Simulation summary

K4Ce3S8 (R-3m)
functional: HSE06
computed least direct gap: 2.19 eV
computed band gap with spin-orbit coupling: 2.00 eV
computed least direct gap with spin-orbit coupling: 2.09 eV

Cr2Ti4C3P3 (C2/c, monoclinic)
functional: r²SCAN
states at the Fermi level: 0.42 per eV per atom

Li5Mn3Cr2O10 (P-1)
functional: HSE06
sizes of the largest moments within atomic spheres (Mn): 3.38 μB
sizes of the largest moments within atomic spheres (Cr): 2.39 μB
sizes of the largest moments within atomic spheres (O): 0.13 μB

TiTcRhSn (F-43m)
functional: HSE06
computed least direct gap: 0.51 eV
computed band gap with spin-orbit coupling: 0.43 eV
computed least direct gap with spin-orbit coupling: 0.51 eV

AlNi14Nb (P4/mmm, tetragonal)
functional: r²SCAN
mean Bader basin volume (Nb): 11.9 Å³
mean Bader basin volume (Ni): 11.4 Å³
mean Bader basin volume (Al): 5.0 Å³

BaZn2GaAl (I-4m2)
functional: r²SCAN
electrons per atom (filled shells, Ga 4p): 2.9
band centre from the Fermi level (filled shells, Ga 4p): -2.52 eV
electrons per atom (filled shells, Al 3p): 2.7
band centre from the Fermi level (filled shells, Al 3p): -2.60 eV

Mg2KCs3F9 (P-3m1, trigonal)
functional: r²SCAN
nearest neighbours (Mg–F): 1.98 Å
nearest neighbours (K–F): 2.56 Å
nearest neighbours (Cs–F): 3.02 Å

molybdic oxide (Pc, monoclinic)
functional: r2SCAN+rVV10
remark: elastically unstable
density: 4.72 g/cm³
measured: MoO3 (molybdite, orthorhombic, Pnma): density 4.692 g/cm³ (294 K)

OsCeSi (P4/nmm, tetragonal)
functional: r²SCAN
resistivity times mean free path along worst axis: 28.2 ×10⁻¹⁶ Ω m²

GaZnMg2Sr (I4mm, tetragonal)
functional: r²SCAN
permittivity at 633 nm (ε1): -13
permittivity at 633 nm (ε2): 17

Pd6Mg2B (P4/mmm, tetragonal)
functional: r²SCAN
states at the Fermi level per eV per atom of its element (Pd 4d): 0.17
states at the Fermi level per eV per atom of its element (B 2p): 0.20

Ga2AgMg (I4/mmm, tetragonal)
functional: r²SCAN
electrons per atom (filled shells, Ag 4d): 9.8
band centre from the Fermi level (filled shells, Ag 4d): -5.42 eV
electrons per atom (filled shells, Ga 4s): 1.4
band centre from the Fermi level (filled shells, Ga 4s): -5.81 eV
electrons per atom (filled shells, Ga 4p): 2.4
band centre from the Fermi level (filled shells, Ga 4p): -3.56 eV